Computed values

Q: What does MACE-MPA-0 (machine-learned potential) give for a Na-on-Nb substitution in cubic NbBaO3 (1 out of 8)?
A: The substitution energy is 0.1 eV.

Task: estimate the PBEsol result for a S-on-N substitution in hexagonal tricobalt nitride (1 out of 6).
Answer: substitution energy 0.7 eV

Task: estimate the r2SCAN result for an As-on-P substitution (next to 4 In) in AlIn4P4Sb [I-4m2, #119] (1 out of 12).
Answer: substitution energy 0.0 eV

Task: estimate the PBEsol result for a Cd-on-Zn substitution in ZnInYS3 [Cmcm, #63] (1 out of 6).
Answer: substitution energy 0.6 eV

Task: estimate the SOGGA result for S substituting for O (site 1 of 2) in ScGe2TaO8 [I-4m2] (1 in 32) (remark: doubtful: it includes the strain energy of another functional's geometry).
Answer: substitution energy 4.2 eV

Task: estimate the PET-OMat-S (machine-learned potential) result for a Cu-on-Cd substitution (site 2 of 2) in Zn3Cd2Te5 [Cm, #8] (1 out of 6).
Answer: substitution energy 0.8 eV

Q: What does r2SCAN give for a Ti-on-Zr substitution in GaPd9Zr2 [P4/mmm, #123] (1 out of 4)?
A: The substitution energy is 0.8 eV.

Task: estimate the HSE06 result for a H-on-O substitution (site 1 of 5) in ScBaNaSi2O7 [P2_1/m, #11] (1 out of 14).
Answer: substitution energy 7.0 eV

Task: estimate the PET-MAD-S 1.6 (machine-learned potential) result for an Ag-on-Cu substitution (site 1 of 2) in Cu3Sr2O5 [Cmmm, #65] (1 out of 12).
Answer: substitution energy 1.0 eV

Task: estimate the r2SCAN result for a Bi-on-Hf substitution in tetragonal hafnia (1 out of 16) (remark: doubtful: two programs disagree under PBEsol).
Answer: substitution energy 8.9 eV

Q: What does LDA give for a P-on-O substitution (next to 3 Nb) in R-niobium(V) oxide (1 out of 30) (remark: doubtful: it includes the strain energy of another functional's geometry)?
A: The substitution energy is 6.8 eV.

Q: What does PBEsol give for a Ni-on-Co substitution (site 1 of 8) in Co2VNbGe2 [Pm, #6] (1 out of 16)?
A: The substitution energy is 0.6 eV.

Q: What does SOGGA give for a Nb-on-Ta substitution (next to 10 Co and 2 Rh) in Co8RhTa3 [P2/m, #10] (1 out of 6) (remark: doubtful: it includes the strain energy of another functional's geometry)?
A: The substitution energy is 0.2 eV.

Task: estimate the r2SCAN result for an Au-on-Ag substitution in AgRhBa2N [P4/mmm, #123] (1 out of 6).
Answer: substitution energy -1.1 eV

Q: What does r²SCAN+rVV10 give for Te substituting for S (site 4 of 4) in W2SnS4Se2 [P1] (1 in 16)?
A: The substitution energy is 0.9 eV.

Q: What does PBEsol give for a Bi-on-Sn substitution (site 1 of 4) in Sn2Ge3 [Cm, #8] (1 out of 12)?
A: The substitution energy is 0.8 eV.

Q: What does PET-OMat-S (machine-learned potential) give for a Ge-on-Si substitution (site 2 of 2) in silicon dioxide [Cc, #9] (1 out of 16)?
A: The substitution energy is 3.7 eV.

Q: What does N12 give for Au substituting for Ag (next to 1 Ag, 1 In and 7 La) in La3Ag3In [P-1] (1 in 12) (remark: doubtful: it includes the strain energy of another functional's geometry)?
A: The substitution energy is -1.0 eV.

Q: What does optB88-vdW give for Ru substituting for Au in purple plague (AuAl2) [Fm-3m] (1 in 8) (remark: doubtful: it includes the strain energy of another functional's geometry)?
A: The substitution energy is 0.0 eV.

Q: What does r²SCAN+SOC give for a Nb-on-Ti substitution in Ti4O5 [I4/m, #87] (1 out of 16) (remark: doubtful: it includes the strain energy of another functional's geometry)?
A: The substitution energy is 1.8 eV.

Task: estimate the HSE06 result for Ca substituting for Ba in BaZnGa [P63/mmc] (1 in 8).
Answer: substitution energy 0.1 eV

Task: estimate the MACE-MPA-0 (machine-learned potential) result for a Si-on-C substitution (site 2 of 2) in GaHf4C3 [P6_3/mmc, #194] (1 out of 18).
Answer: substitution energy 2.9 eV

Task: estimate the r²SCAN+rVV10 result for a Bi-on-Pd substitution (site 3 of 3) in tetragonal palladium(II) sulfide (1 out of 16).
Answer: substitution energy 0.9 eV

Task: estimate the PBEsol result for a Rb-on-Ba substitution (8-fold site) in IrBa4O6 [R-3c, #167] (1 out of 16).
Answer: substitution energy 2.7 eV

Task: estimate the WC result for Zr substituting for Ca in CaRhAl5 [P4/mmm] (1 in 4) (remark: doubtful: it includes the strain energy of another functional's geometry).
Answer: substitution energy -1.3 eV

Task: estimate the r2SCAN result for a Re-on-Mo substitution in CuPt2Mo [P4/mmm, #123] (1 out of 8).
Answer: substitution energy 0.4 eV

Task: estimate the HSE06 result for an Au-on-Pt substitution in NiPtIr2La6 [R3, #146] (1 out of 4) (remark: doubtful: it includes the strain energy of another functional's geometry).
Answer: substitution energy 1.2 eV

Q: What does rVV10 give for a Se-on-S substitution (site 4 of 4) in TaS4 [C2/c, #15] (1 out of 32) (remark: doubtful: the cell isn't fully relaxed)?
A: The substitution energy is 0.4 eV.

Task: estimate the r²SCAN+D3(BJ) result for Se substituting for Te (site 2 of 5) in Pt4S3Te5 [P3m1] (1 in 20).
Answer: substitution energy -0.1 eV

Q: What does r2SCAN give for a S-on-As substitution in B4PAsSb2 [Pmm2, #25] (1 out of 8) (remark: doubtful)?
A: The substitution energy is 1.2 eV.

Q: What does LDA give for a Si-on-Ga substitution in Heusler Ga2IrLi (1 out of 16) (remark: doubtful: it includes the strain energy of another functional's geometry)?
A: The substitution energy is -0.1 eV.

Task: estimate the PBEsol result for an O-on-N substitution (site 4 of 4) in Ti2ZrN3 [P-3m1, #164] (1 out of 24).
Answer: substitution energy -1.5 eV